Calculated properties

crystal  symmetry  system  functional  remark  result
CsNdTe2  R-3m  -  r2SCAN+rVV10  -  electron occupation of the 5p subshell per cesium atom 6.0; band center ε_5p − E_VBM of occupied Cs states -8.52 eV; electron occupation of the 5d subshell per neodymium atom 1.8; electron occupation of the 5s subshell per tellurium atom 1.7; band center ε_5s − E_VBM of occupied Te states -10.01 eV; electron occupation of the 5p subshell per tellurium atom 4.8
Pd2AuZn3  P4/mmm  -  DFT-r2SCAN  -  bare conduction-electron plasma energy E_p 7.29 eV; lowest principal unscreened plasma frequency 6.91 eV; LSPR quality factor −ε′/ε″ (λ = 633 nm) 2.3; solar energy absorption of an opaque layer 23 %; visible light transmission (VLT) through a 10 nm film 49 %; spectral width of the hyperbolic regime 0.00 eV
Ca3Mn2O8  R-3m  -  r2SCAN+U  -  electron effective mass 3.20 m0
RaIn2Po4  I422  -  r2SCAN+rVV10  -  energy above the hull (EAH) 9 meV per atom; cohesion energy 3.12 eV atom⁻¹; calculated density 7.44 g cm⁻³; formation enthalpy with spin-orbit coupling -0.649 eV atom⁻¹
Cs4CuAgAs2  C2/m  -  r2SCAN+rVV10  -  shortest Cu–As distance 2.32 angstrom; shortest Ag–As distance 2.52 angstrom; shortest Cs–Ag distance 3.66 angstrom
SrIrP  P2_13  -  DFT-r2SCAN  -  shear modulus of elasticity 35.4 GPa; Young modulus 95.9 GPa; Poisson's ratio σ 0.35; calculated density 8.09 g cm⁻³; B 108 GPa; A^U 0.58
Ba4RuIr2O10  Cmc2_1  -  r2SCAN shifted to the HSE06 gap  -  calculated optical absorption onset relative to E_g 0.00 eV; lowest photon energy with direct absorption coefficient α_dir ≥ 10 μm⁻¹ 1.40 eV; linear absorption coefficient (direct transitions, 589 nm) 23 per μm; theoretical maximum power conversion efficiency of a 0.5 μm thick solar cell from direct absorption 33.5 %
MgVRuIr  F-43m  Mössbauer hyperfine parameters of 193Ir  DFT-r2SCAN  -  Ir isomer shift δ (vs. Ir metal) 0.91 mm/s; QS(Ir) 0.00 mm/s
C13H14N2O2  P-1  -  r2SCAN+rVV10  -  E_form -0.15 eV atom⁻¹
BaCa2MgIn4  R-3m  -  DFT-r2SCAN  -  electron occupation of the 5p subshell per barium atom 6.0; centroid of the occupied Ba 5p PDOS (E_F = 0) -14.22 eV; electron occupation of the 5s subshell per indium atom 1.5; centroid of the occupied In 5s PDOS (E_F = 0) -5.33 eV; electron occupation of the 5p subshell per indium atom 2.7; centroid of the occupied In 5p PDOS (E_F = 0) -1.86 eV
PdIn2  Fm-3m  -  DFT-r2SCAN  -  average volume per atom 21.8 Å³/atom
TiNb3V8  P3m1  -  DFT-r2SCAN  metallic, and in good metals electrons carry most of the heat  electron thermal conductivity k_e at 300 K (WF law) 6.1 W/m-K; Pugh's ratio B/G 6.44; speed of sound (longitudinal) 5.74 km/s; transverse sound velocity 2.06 km/s; mean sound velocity v_m 2.34 km/s; Debye temp. 283 K; lower limit of lattice thermal conductivity 0.90 W/m-K